TiTaC2 [R-3m, no. 166], at the lattice parameters of ZrTaC2 by revPBE → density of electronic states g(E) within roughly 0.2 eV on either side of the Fermi level 0.346 states/eV per atom, mean Fermi speed 6.022 10⁵ m/s
Ca2In2O5 [C2/c, no. 15] by DFT (PBE) → electron effective mass 0.23 m0
In2ScGaO6 [P-6m2, no. 187], at the lattice parameters of In2ScAlO6 by hybrid DFT (HSE06) → computed minimum direct band gap 3.877 eV
bismuth vanadate [P-4m2, no. 115] by DFT (PBE) → ΔHf -1.44 eV atom⁻¹
As3Sb [Pm, no. 6] by PBE0 → computed bandgap energy 0.00 eV
HfZr2CrF12 [R-3m, no. 166], at the lattice parameters of HfZr2MoF12 by DFT (PBEsol) → magnetic moment 0.18 μB per atom
NaC8 [Fddd] by DFT (PBE) → ΔHf -0.10 eV atom⁻¹
Mg2GeO4 [P-3m1], +0.5% biaxial strain in the (0001) plane by DFT (PBE) (remark: doubtful) → hole effective mass (harmonic mean over directions) 4.356 m0